Relaxed structures from a DFT study of Na on Zn's site at the perfect basal screw dislocation in ZnO (P63mc)

They can include metastable forms and reference structures, such as a clean host or a free molecule. Learned potentials proposed many of the starting structures, and made any amorphous part.

The defect in the dipole's cell (NaO288Zn287, charge +1), relaxed in r2SCAN:
576
Lattice="16.8602 -15.5683 1.6174 16.7856 15.5684 -1.618 0 0 12.941" pbc="T T T"
O 23.572 7.459 -0.671
Zn 10.483 8.082 -0.657
O 12.348 7.466 -0.471
Zn 21.717 8.101 -0.478
O 21.716 10.08 -0.465
Zn 12.356 10.663 -0.482
O 21.709 4.89 -0.384
Zn 12.36 5.489 -0.4
O 17.965 7.485 -0.384
Zn 16.096 8.1 -0.381
O 16.094 10.076 -0.385
Zn 17.964 10.7 -0.377
O 16.105 4.879 -0.305
Zn 17.97 5.51 -0.299
O 17.957 12.676 -0.297
Zn 16.087 13.292 -0.29
O 12.341 2.273 -0.188
Zn 21.695 2.918 -0.219
O 17.964 2.287 -0.137
Zn 16.097 2.907 -0.131
O 16.136 -0.305 0.123
O 21.695 -0.316 0.129
Zn 18.003 0.32 0.111
Zn 12.386 0.311 0.191
Zn 23.545 0.335 0.25
O 3.931 2.285 0.211
Zn 30.094 2.897 0.22
Zn 16.134 -2.277 0.291
O 12.391 -2.908 0.38
Zn 21.749 -2.281 0.369
O 10.541 -0.307 0.412
O 26.311 2.227 0.425
Zn 7.714 2.857 0.46
Zn 23.617 -4.891 0.63
O 23.596 -2.927 0.555
Zn 10.532 -2.272 0.583
O 7.714 4.836 0.586
Zn 26.364 5.475 0.634
O 10.53 -5.501 0.683
O 27.345 -5.506 0.935
Zn 24.514 8.094 0.947
Zn 6.793 -4.858 0.971
O 6.786 -2.877 1.013
Zn 27.356 -2.303 1.005
O 27.437 -0.392 1.006
O 24.528 4.835 1.036
Zn 9.549 5.466 1.002
O 9.545 7.446 0.959
O 20.77 7.487 1.139
Zn 13.293 8.079 1.149
O 13.296 10.053 1.136
O 29.222 -2.94 1.241
Zn 4.924 -2.275 1.228
Zn 24.534 2.846 1.159
O 13.302 4.871 1.218
Zn 20.775 5.513 1.236
O 15.162 7.472 1.236
Zn 18.905 8.106 1.234
O 18.903 10.082 1.239
Zn 15.156 10.695 1.234
Zn 20.774 10.698 1.154
Zn 6.782 0.346 1.293
O 9.488 2.239 1.251
O 18.908 4.887 1.317
Zn 15.168 5.496 1.313
O 15.151 12.67 1.326
Zn 18.899 13.294 1.322
O 4.936 -0.299 1.439
Zn 29.172 0.304 1.424
O 20.765 2.282 1.408
Zn 13.289 2.902 1.431
O 32.961 -0.303 1.503
Zn 1.181 0.322 1.504
O 15.155 2.284 1.486
Zn 18.906 2.914 1.479
O 18.942 -0.302 1.732
Zn 15.196 0.315 1.739
O 15.184 -13.281 1.763
Zn 18.933 -12.654 1.761
O 13.336 -0.311 1.813
O 24.413 -0.346 1.85
Zn 20.811 0.325 1.768
O 29.14 2.266 1.834
Zn 4.878 2.912 1.831
O 18.945 -10.681 1.924
Zn 15.199 -10.068 1.932
O 15.199 -2.9 1.911
Zn 18.946 -2.274 1.907
O 13.34 -10.701 2.034
Zn 20.812 -10.063 2.004
O 15.2 -8.092 2.004
Zn 18.945 -7.465 2.005
O 18.95 -5.489 1.995
Zn 15.201 -4.874 2.002
O 20.813 -2.897 1.997
Zn 13.328 -2.282 1.996
Zn 9.55 0.325 2.019
O 20.811 -8.089 2.099
Zn 13.33 -7.473 2.093
O 13.337 -5.498 2.102
Zn 20.819 -4.874 2.074
O 6.709 2.249 2.051
Zn 27.281 2.904 2.068
O 9.574 -2.894 2.204
Zn 24.545 -2.251 2.17
O 27.334 4.886 2.241
Zn 6.762 5.47 2.206
O 9.579 -8.11 2.28
Zn 24.556 -7.484 2.289
O 24.562 -5.503 2.257
Zn 9.588 -4.873 2.299
O 7.731 -5.494 2.587
Zn 26.409 -4.85 2.553
O 26.394 -2.87 2.646
Zn 7.743 -2.255 2.638
O 10.505 4.849 2.62
Zn 23.586 5.481 2.649
O 23.573 7.464 2.561
Zn 10.484 8.083 2.574
O 3.979 -2.892 2.843
O 23.553 2.26 2.817
Zn 12.36 5.489 2.836
O 12.348 7.465 2.766
Zn 21.719 8.101 2.757
O 16.096 10.076 2.85
O 21.715 10.081 2.77
Zn 12.353 10.676 2.751
Zn 30.138 -2.277 2.86
O 7.793 -0.28 2.868
Na 26.346 0.309 2.858
Zn 10.484 2.887 2.869
O 16.106 4.879 2.931
O 21.713 4.887 2.851
Zn 17.972 5.509 2.934
O 17.965 7.484 2.85
Zn 16.097 8.1 2.853
Zn 17.965 10.7 2.858
O 17.957 12.676 2.938
Zn 16.088 13.293 2.946
O 30.147 -0.304 3.043
O 12.34 2.272 3.046
Zn 21.718 2.914 3.022
O 2.125 -0.301 3.118
Zn 3.99 0.332 3.064
Zn 32.009 0.319 3.116
O 17.965 2.289 3.098
Zn 16.098 2.907 3.103
Zn 18.007 0.322 3.349
O 17.993 -13.28 3.377
Zn 16.127 -12.656 3.378
O 16.141 -0.303 3.359
O 21.735 -0.299 3.406
Zn 12.384 0.311 3.426
O 3.93 2.285 3.445
Zn 30.098 2.908 3.44
Zn 18.007 -10.059 3.54
O 18.008 -2.893 3.528
Zn 16.136 -2.276 3.526
Zn 23.6 0.338 3.479
O 16.142 -10.685 3.55
O 21.753 -10.683 3.62
Zn 12.398 -10.065 3.649
O 18.007 -8.084 3.623
Zn 16.136 -7.467 3.62
O 16.144 -5.492 3.621
Zn 18.01 -4.869 3.611
O 12.389 -2.911 3.615
Zn 21.758 -2.269 3.61
O 10.541 -0.308 3.647
O 12.394 -8.089 3.711
Zn 21.758 -7.474 3.714
O 21.762 -5.495 3.693
Zn 12.389 -4.886 3.717
O 26.34 2.454 3.729
Zn 7.713 2.859 3.694
O 23.617 -2.886 3.82
Zn 10.531 -2.274 3.818
O 7.714 4.838 3.82
O 23.614 -8.117 3.905
Zn 10.52 -7.492 3.905
O 10.529 -5.507 3.918
Zn 23.623 -4.861 3.873
Zn 26.374 5.448 3.877
O 27.349 -5.506 4.163
Zn 6.795 -4.862 4.208
O 6.787 -2.88 4.248
Zn 9.549 5.468 4.236
O 9.545 7.449 4.192
Zn 24.519 8.082 4.183
Zn 27.364 -2.246 4.286
O 24.515 4.887 4.284
Zn 24.555 2.893 4.412
O 20.771 7.488 4.373
Zn 13.291 8.087 4.383
O 13.293 10.061 4.371
Zn 20.773 10.7 4.388
O 29.221 -2.927 4.474
Zn 4.925 -2.276 4.463
Zn 6.781 0.346 4.527
O 9.487 2.239 4.486
O 13.303 4.871 4.453
Zn 15.167 5.5 4.547
Zn 20.779 5.513 4.469
O 15.16 7.475 4.47
Zn 18.905 8.105 4.468
O 18.903 10.082 4.474
Zn 15.156 10.694 4.468
O 20.762 2.294 4.643
O 18.91 4.892 4.553
O 15.154 12.667 4.562
Zn 18.899 13.295 4.558
O 27.486 -0.359 4.657
O 4.936 -0.3 4.673
O 32.96 -0.301 4.731
Zn 1.182 0.323 4.736
Zn 29.255 0.329 4.71
O 15.155 2.284 4.72
Zn 13.288 2.902 4.665
Zn 18.903 2.92 4.713
O 15.185 -13.282 4.994
Zn 18.933 -12.652 4.994
O 13.335 -0.312 5.047
O 18.95 -0.299 4.971
Zn 15.195 0.315 4.973
Zn 20.812 0.343 5.014
O 15.2 -2.898 5.144
Zn 18.947 -2.272 5.142
O 29.199 2.29 5.087
Zn 4.877 2.912 5.065
O 18.947 -10.679 5.157
Zn 15.202 -10.063 5.167
Zn 20.813 -10.059 5.237
O 15.202 -8.088 5.239
Zn 18.946 -7.464 5.239
O 18.952 -5.487 5.229
Zn 15.202 -4.873 5.237
O 20.815 -2.893 5.231
Zn 13.327 -2.284 5.23
O 24.635 -0.26 5.161
O 13.34 -10.691 5.268
O 20.813 -8.083 5.332
Zn 13.333 -7.468 5.328
O 13.338 -5.494 5.337
Zn 20.821 -4.87 5.309
Zn 9.549 0.325 5.253
O 6.708 2.248 5.285
Zn 27.348 2.941 5.305
O 9.573 -2.896 5.438
Zn 24.579 -2.229 5.422
Zn 6.762 5.47 5.441
O 9.584 -8.121 5.52
Zn 24.552 -7.486 5.523
O 24.556 -5.507 5.491
Zn 9.587 -4.876 5.532
O 27.345 4.909 5.52
O 7.732 -5.5 5.823
Zn 26.409 -4.878 5.785
O 23.571 7.477 5.807
Zn 10.485 8.079 5.81
O 26.388 -2.912 5.882
Zn 7.744 -2.255 5.872
O 10.505 4.85 5.854
Zn 23.581 5.497 5.899
O 23.542 2.269 6.047
O 12.35 7.465 6
Zn 21.714 8.106 5.992
O 21.715 10.085 6.006
Zn 12.35 10.687 5.985
O 3.979 -2.89 6.078
Zn 30.144 -2.272 6.094
O 7.792 -0.28 6.102
Zn 26.408 0.366 6.086
Zn 10.483 2.887 6.104
O 21.712 4.898 6.093
Zn 12.36 5.489 6.07
O 17.965 7.486 6.085
Zn 16.096 8.1 6.088
O 16.096 10.076 6.086
Zn 17.965 10.7 6.092
O 16.105 4.882 6.165
Zn 17.971 5.511 6.169
O 17.959 12.675 6.174
Zn 16.089 13.292 6.183
O 30.205 -0.31 6.327
Zn 3.989 0.332 6.298
O 12.339 2.272 6.28
O 17.962 2.291 6.33
Zn 16.095 2.91 6.337
Zn 21.71 2.926 6.257
O 2.123 -0.299 6.352
Zn 32.05 0.324 6.368
O 17.995 -13.279 6.609
Zn 16.129 -12.655 6.609
O 16.14 -0.304 6.593
O 21.772 -0.296 6.631
Zn 18.004 0.325 6.581
Zn 12.382 0.31 6.659
Zn 23.621 0.36 6.738
O 3.931 2.284 6.68
Zn 30.134 2.916 6.7
O 16.143 -10.684 6.784
Zn 18.009 -10.058 6.774
Zn 18.011 -4.869 6.845
O 12.39 -2.91 6.85
O 18.007 -2.893 6.76
Zn 16.135 -2.276 6.761
Zn 21.757 -2.269 6.845
O 21.752 -10.683 6.854
Zn 12.413 -10.056 6.891
O 12.399 -8.082 6.949
O 18.008 -8.084 6.857
Zn 16.138 -7.466 6.856
Zn 21.759 -7.47 6.949
O 16.144 -5.49 6.856
O 21.764 -5.49 6.928
O 10.539 -0.308 6.881
O 26.326 2.246 6.903
Zn 7.713 2.856 6.928
Zn 12.391 -4.885 6.954
O 23.62 -2.873 7.046
O 23.614 -8.117 7.141
Zn 10.523 -7.487 7.135
Zn 23.625 -4.852 7.103
Zn 10.531 -2.274 7.051
O 7.714 4.835 7.053
Zn 26.37 5.498 7.123
O 10.53 -5.503 7.153
O 27.351 -5.512 7.401
Zn 6.795 -4.861 7.439
O 9.543 7.446 7.427
Zn 24.513 8.103 7.424
O 6.787 -2.879 7.483
Zn 27.347 -2.256 7.49
O 24.535 4.856 7.517
Zn 9.548 5.466 7.471
Zn 24.544 2.877 7.638
O 20.769 7.493 7.61
Zn 13.29 8.091 7.617
O 13.291 10.067 7.602
Zn 20.774 10.7 7.625
O 29.204 -2.908 7.707
Zn 4.925 -2.276 7.698
O 27.372 -0.305 7.723
O 9.488 2.239 7.721
O 13.302 4.87 7.687
Zn 20.772 5.519 7.707
O 15.158 7.477 7.705
Zn 18.902 8.108 7.704
O 18.903 10.084 7.71
Zn 15.156 10.693 7.703
Zn 6.782 0.345 7.762
O 18.906 4.892 7.788
Zn 15.166 5.502 7.781
O 15.148 12.668 7.797
Zn 18.9 13.294 7.794
O 4.937 -0.3 7.908
Zn 29.211 0.314 7.92
O 20.756 2.29 7.872
Zn 13.286 2.901 7.9
Zn 18.898 2.92 7.947
O 32.975 -0.306 7.987
Zn 1.192 0.323 7.979
O 15.153 2.284 7.953
O 15.212 -13.278 8.239
Zn 18.933 -12.653 8.229
O 18.952 -0.3 8.198
Zn 15.191 0.315 8.205
Zn 20.815 0.338 8.234
O 13.332 -0.311 8.281
O 29.172 2.276 8.307
Zn 4.877 2.91 8.3
O 18.946 -10.68 8.392
Zn 15.213 -10.061 8.406
O 15.198 -2.9 8.378
Zn 18.944 -2.273 8.377
O 24.613 -0.271 8.415
O 13.351 -10.685 8.512
Zn 20.813 -10.06 8.471
O 15.204 -8.086 8.476
Zn 18.945 -7.465 8.474
O 18.951 -5.488 8.464
Zn 15.202 -4.874 8.472
Zn 20.82 -4.872 8.544
O 20.812 -2.894 8.461
Zn 13.327 -2.282 8.464
Zn 9.55 0.325 8.489
O 6.708 2.249 8.521
Zn 27.318 2.901 8.511
O 20.812 -8.085 8.565
Zn 13.333 -7.47 8.57
O 13.337 -5.495 8.575
O 24.557 -5.502 8.723
O 9.575 -2.892 8.674
Zn 24.568 -2.243 8.664
O 27.331 4.862 8.732
Zn 6.761 5.465 8.674
O 9.581 -8.093 8.762
Zn 24.552 -7.483 8.756
Zn 9.589 -4.871 8.767
Zn 26.41 -4.873 9.016
O 23.572 7.466 9.038
Zn 10.485 8.075 9.043
O 7.731 -5.485 9.061
O 26.393 -2.899 9.101
Zn 7.743 -2.255 9.107
O 10.505 4.849 9.089
Zn 23.581 5.487 9.128
O 12.35 7.463 9.232
Zn 21.716 8.104 9.229
O 21.716 10.083 9.242
Zn 12.349 10.683 9.222
O 3.981 -2.89 9.314
Zn 30.138 -2.278 9.332
O 7.792 -0.279 9.338
Zn 26.356 0.346 9.303
O 23.531 2.26 9.273
Zn 10.484 2.887 9.339
O 21.711 4.895 9.324
Zn 12.361 5.488 9.304
O 17.964 7.486 9.321
Zn 16.095 8.1 9.324
O 16.095 10.076 9.32
Zn 17.964 10.7 9.328
O 16.102 4.882 9.399
Zn 17.968 5.512 9.404
O 17.958 12.676 9.409
Zn 16.087 13.292 9.417
O 30.159 -0.311 9.537
Zn 3.995 0.332 9.535
O 12.34 2.273 9.517
Zn 21.699 2.924 9.487
O 2.131 -0.302 9.593
Zn 32.017 0.315 9.597
O 17.958 2.29 9.563
Zn 16.091 2.91 9.571
O 16.132 -0.305 9.824
Zn 17.995 0.323 9.806
O 18.004 -13.28 9.85
Zn 16.14 -12.654 9.86
O 21.752 -0.302 9.86
Zn 12.384 0.311 9.896
O 3.934 2.285 9.918
Zn 30.109 2.902 9.93
O 16.146 -10.684 10.026
Zn 18.012 -10.059 10.012
O 18.003 -2.897 9.992
Zn 16.132 -2.278 9.995
Zn 23.593 0.356 9.986
O 21.751 -10.685 10.088
Zn 12.399 -10.069 10.126
O 18.009 -8.084 10.092
Zn 16.138 -7.467 10.095
O 16.142 -5.492 10.092
Zn 18.009 -4.871 10.08
O 12.391 -2.907 10.086
Zn 21.748 -2.275 10.081
O 10.54 -0.307 10.117
O 26.308 2.244 10.115
O 12.391 -8.094 10.185
Zn 21.758 -7.476 10.183
O 21.76 -5.497 10.162
Zn 12.393 -4.88 10.191
Zn 7.714 2.858 10.164
Zn 23.62 -4.863 10.34
O 23.61 -2.885 10.279
Zn 10.532 -2.272 10.287
O 7.714 4.838 10.29
Zn 26.369 5.477 10.347
O 23.612 -8.123 10.371
Zn 10.526 -7.473 10.379
O 10.531 -5.495 10.391
O 27.351 -5.515 10.63
Zn 6.793 -4.855 10.679
O 6.787 -2.875 10.72
Zn 27.343 -2.272 10.731
O 24.53 4.848 10.746
Zn 9.55 5.465 10.708
O 9.547 7.446 10.664
Zn 24.515 8.093 10.657
O 20.769 7.49 10.844
O 13.292 10.057 10.834
O 29.203 -2.913 10.947
Zn 4.924 -2.274 10.935
O 27.356 -0.315 10.875
Zn 24.531 2.87 10.868
O 13.302 4.871 10.923
Zn 20.771 5.516 10.941
O 15.16 7.474 10.942
Zn 13.291 8.082 10.851
Zn 18.903 8.106 10.94
O 18.902 10.083 10.946
Zn 15.155 10.692 10.939
Zn 20.773 10.699 10.861
Zn 6.783 0.346 10.998
O 9.488 2.241 10.956
O 18.904 4.892 11.022
Zn 15.167 5.499 11.019
O 15.151 12.665 11.031
Zn 18.898 13.295 11.029
O 4.938 -0.299 11.147
O 20.749 2.291 11.104
Zn 13.288 2.902 11.137
O 32.967 -0.305 11.208
Zn 1.186 0.322 11.209
Zn 29.187 0.301 11.159
O 15.155 2.284 11.191
Zn 18.891 2.92 11.181
O 18.925 -0.306 11.427
Zn 15.195 0.315 11.443
O 15.192 -13.285 11.471
Zn 18.937 -12.653 11.47
O 13.335 -0.309 11.518
Zn 20.782 0.338 11.454
O 29.153 2.265 11.54
Zn 4.879 2.912 11.538
O 18.947 -10.68 11.63
Zn 15.201 -10.066 11.641
O 15.198 -2.9 11.616
Zn 18.939 -2.277 11.611
O 24.605 -0.284 11.631
O 13.34 -10.697 11.744
Zn 20.814 -10.063 11.707
O 15.201 -8.091 11.711
Zn 18.945 -7.468 11.711
O 18.947 -5.492 11.699
Zn 15.201 -4.875 11.708
O 20.803 -2.906 11.693
Zn 13.328 -2.28 11.701
Zn 9.551 0.326 11.725
O 20.812 -8.089 11.8
Zn 13.33 -7.475 11.804
O 13.337 -5.5 11.81
Zn 20.817 -4.881 11.779
O 6.71 2.249 11.757
Zn 27.295 2.881 11.752
O 9.574 -2.89 11.91
Zn 24.558 -2.255 11.902
Zn 6.763 5.467 11.913
O 9.582 -8.111 11.991
Zn 24.551 -7.501 11.989
O 24.553 -5.524 11.952
Zn 9.586 -4.868 12.005
O 27.324 4.848 11.959
Zn 26.403 -4.895 12.249
O 7.732 -5.494 12.295
O 26.378 -2.927 12.322
Zn 7.743 -2.251 12.344
O 10.506 4.849 12.326
Zn 23.581 5.478 12.362
O 3.979 -2.891 12.549
Zn 26.345 0.308 12.523
O 23.524 2.251 12.498
Zn 30.14 -2.278 12.572
O 7.794 -0.277 12.575
Zn 10.484 2.887 12.575
O 30.18 -0.312 12.748
O 2.125 -0.3 12.826
Zn 3.99 0.333 12.77
Zn 32.025 0.321 12.825
O 17.995 -13.28 13.084
Zn 16.129 -12.657 13.089
Zn 18.007 -10.06 13.247
O 18.005 -2.896 13.233
O 16.143 -10.686 13.257
O 21.753 -10.683 13.326
O 18.008 -8.086 13.329
Zn 16.137 -7.468 13.328
O 16.142 -5.493 13.327
Zn 18.009 -4.871 13.317
Zn 12.391 -10.078 13.361
O 12.389 -8.101 13.419
Zn 21.755 -7.485 13.42
O 21.751 -5.508 13.399
Zn 12.392 -4.882 13.424
O 23.615 -8.119 13.614
Zn 10.524 -7.48 13.61
